Calculations on the band of the symmetric Si-O stretch of OH bonded to Si (one mode per cell) at the reacting site after the step O-H* + SiMe3Cl → O-SiMe3* + HCl on a-SiO2 surface at a coverage of 4.1 OH/nm² (1.5 nm² cell) with DFT (PBEsol) (remark: not checked against measurements; one small patch, and a learned potential made the glass; the product may have lower forms) yield an infrared intensity per cell for polarization perpendicular to the surface of 0.3 km/mol.

With DFT (r2SCAN), we obtain for an O atom (bonded to 4 In; 3.64 Å from the defect) at interstitial H (charge -1; as a hydroxyl; nearest metals Zn at 2.6 Å, In at 2.6 Å, In at 2.7 Å, In at 2.8 Å and In at 2.8 Å) in a-In-Zn-O (cation ratio In:Zn = 5:1) (remark: not checked against measurements; a learned potential made the glass; it may ionize in a larger cell; metals trap two of the electrons, and in HSE06 such forms are almost never as stable as charge +1; includes a lasting rearrangement of the glass; without the cell's charged background, about 0.2 eV higher per unit of positive charge; with the core hole its sign may differ) an O 1s BE shift (initial state only) vs. mean O BE of the defect-free film of 0.24 eV and an O 1s binding energy shift in the initial-state approximation, relative to the same atom without the defect of -0.24 eV.